Computed values

crystal & space group & case & theory & result \\
\hline
Rb$_2$PtClF$_3$ & Amm2 & - & DFT (r2SCAN) & average Bader volume of Rb 25.5 Å³; average Bader volume of Pt 22.0 Å³; average Bader volume of Cl 31.1 Å³; average Bader volume of F 15.4 Å³ \\
GeP & P$\bar{3}$m1 & - & r2SCAN+rVV10 & g(E$_F$) 0.025 per eV per atom \\
K$_3$AuSn$_4$ & Pmmn & - & DFT (r2SCAN) & elastic stiffness constant C$_{44}$ 6.4 GPa; elastic stiffness constant C$_{55}$ 4.7 GPa; elastic stiffness constant C$_{66}$ 7.6 GPa \\
Y$_2$MgNi$_3$Ge$_4$ & P$\bar{4}$m2 & - & DFT (r2SCAN) & unscreened Drude plasma energy 4.50 eV; lowest of the three principal unscreened plasma energies 3.01 eV; lowest volume plasmon energy E$_p$ 16.04 eV; α$_s$ (opaque sample) 45 %; visible light transmission (VLT) through a 10 nm film 32 %; width of the hyperbolic region 0.00 eV \\
Pd$_8$Ga$_2$P & P4/mmm & - & DFT (r2SCAN) & shear elastic modulus 60.2 GPa; Young's modulus 162 GPa; Poisson's coefficient ν 0.35; mass per unit volume 10.5 g/cm3; inverse volume compressibility 179 GPa; elastic anisotropy index Aᵁ 0.51 \\
PbAl$_2$Cl$_8$ & C2/c & - & r2SCAN+rVV10 & E(VB) − E(VB−1) 0.00 eV \\
Ga$_8$Ge & Fmmm & - & DFT (r2SCAN) & ratio of absorption cross-section to particle volume for a small sphere suspended in water at wavelengths of 400 to 700 nm 3.6 μm²/μm³; ratio of absorption cross-section to particle volume for a small sphere suspended in water at wavelengths of 700 to 1350 nm 0.85 μm²/μm³ \\
Li4UF8 & Pnma & - & r2SCAN+U & saturation magnetization 0.17 T \\
In$_{12}$Ga$_4$Rh$_2$O$_{15}$ & Pmn2$_1$ & - & DFT (r2SCAN) & avg. Bader charge (In) 1.19 e; avg. Bader charge (Ga) 1.91 e; avg. Bader charge (Rh) -1.05 e; avg. Bader charge (O) -1.32 e \\
LiNiPtO4 & Imma & - & r2SCAN+U & volume per atom 10.6 Å³/atom \\
Fe$_5$Ni$_6$Ga & Immm & - & DFT (r2SCAN) & net magnetization 1.52 μB/atom \\
Ba$_5$RhAu$_2$ & C2/c & - & DFT (r2SCAN) & DOS(E$_F$) (with SOC) 0.69 per eV per atom \\
RbGdP$_2$S$_6$ & P$\bar{1}$ & - & r2SCAN+rVV10 & number of electrons in occupied 3p states per S atom 4.6; centroid of the occupied S 3p PDOS (E$_{VBM}$ = 0) -2.19 eV \\
VFe$_2$Zn & P4/mmm & - & DFT (r2SCAN) & N_3d(E$_F$) of V in states/(eV·V atom) 0.20; N_3d(E$_F$) of Fe in states/(eV·Fe atom) 0.80; N_3d(E$_F$) of Zn in states/(eV·Zn atom) 0.014 \\
Pb$_2$Cd(BO$_3$)$_2$ & C2/m & - & r2SCAN + SOC & spin splitting ΔE$_{VB}$ 0.00 meV; linear-in-k valence-band spin-splitting parameter 0.00 eV Å; CB spin splitting 0.00 meV; spin-splitting coefficient α$_{CB}$ 0.00 eV Å \\
K$_4$PdP$_2$S$_8$ & P$\bar{1}$ & - & r2SCAN+rVV10 shifted to the HSE06 gap & direct-transition absorption onset at α = 1 × 10⁴ cm⁻¹ 2.98 eV; theoretical absorption onset relative to the band gap 0.15 eV; direct-transition absorption onset at α = 10 × 10⁴ cm⁻¹ 3.93 eV; optical absorption coefficient for vertical transitions at a wavelength of 589 nm 0.00 per μm; η$_{max}$ of an ideal 0.5 μm thick solar cell (direct transitions only) 4.4 % \\
MgHfAu$_4$ & C2/m & - & DFT (r2SCAN) & interband contribution to ε$_2$ at 3 eV 12; interband contribution to ε$_2$ at 5 eV 8.9 \\
GdPdCd & P$\bar{6}$2m & 155Gd Mössbauer spectrum & DFT (r2SCAN) & δ(Gd) relative to the SmPd$_3$ source 0.28 mm/s; Gd quadrupole interaction eQV_zz 0.85 mm/s; V$_{zz}$(Gd) 1.93 ×10²¹ V/m²; gadolinium electric field gradient (EFG) asymmetry parameter 0.80 \\
CaCoRhSi2 & I-4m2 & - & DFT (r2SCAN) & formation enthalpy -0.78 eV atom⁻¹ \\
Ca2PdGa2 & C2/m & - & DFT (r2SCAN) & ρ × λ (worst axis) 46.1 ×10⁻¹⁶ Ω m² \\
Ca$_2$Rh$_3$PdAs$_4$ & P$\bar{4}$m2 & - & DFT (r2SCAN) & shear elastic modulus 20.9 GPa; Young's modulus 59.3 GPa; Poisson's coefficient ν 0.42; mass per unit volume 7.23 g/cm3; inverse volume compressibility 119 GPa; elastic anisotropy index Aᵁ 3.0 \\
Fr$_2$Mg$_2$Te$_3$ & C2/m & - & r2SCAN+rVV10 & electron effective mass at 8° from the a axis 0.22 mₑ; electron effective mass along b 0.24 mₑ; electron effective mass at 8° from the normal to the ab plane 0.25 mₑ \\
Ti$_3$Mn$_2$Pd & P4/mmm & - & DFT (r2SCAN) & theoretical energy gap 0.00 eV \\
Zr5Si2Se2 & Cmce & - & DFT (r2SCAN) & avg. Bader charge (Zr) 1.28 e; avg. Bader charge (Si) -1.73 e; avg. Bader charge (Se) -1.48 e \\